First-principles data

Formula, Symmetry, Theory, Remark, Result
Sr8Ag3Au2, "Cmmm, no. 65", r2SCAN, -, "ε″ (interband, 3 eV) 2.6; ε″ (interband, 5 eV) 4.2"
BaCuAl, "P213, no. 198", r2SCAN, -, density of states at the Fermi energy 0.23 per eV per atom
LaYSe2, R-3m, r2SCAN+rVV10, -, real part of the dielectric function at 633 nm -2.8; ε2 at 633 nm 3.2
BaZnOSe, "Cmcm, no. 63", r2SCAN, -, energy separation between the two highest valence bands 0.29 eV
KTlF4, "P31, no. 144", r2SCAN, -, mean Bader basin volume V_Bader of K 19.1 Å^3; mean Bader basin volume V_Bader of Tl 14.6 Å^3; mean Bader basin volume V_Bader of F 15.3 Å^3
Y2CoIr4Si3, P-4m2, r2SCAN, "metallic, and in good metals electrons carry most of the heat", Pugh's ratio B/G 2.67; longitudinal speed of sound 5.11 km/s; shear sound velocity 2.56 km/s; Debye velocity 2.87 km/s; characteristic Debye temperature Θ 335 K; lower limit of lattice thermal conductivity 0.88 W/mK
Ca6LaZn2, "C2/m, no. 12", r2SCAN, -, mean atomic volume 34.5 Å^3/atom
V4Zn, "I4/mmm, no. 139", r2SCAN, "metallic, and in good metals electrons carry most of the heat", Pugh's ratio B/G 2.75; longitudinal speed of sound 5.56 km/s; shear sound velocity 2.75 km/s; Debye velocity 3.09 km/s; characteristic Debye temperature Θ 384 K; lower limit of lattice thermal conductivity 1.1 W/mK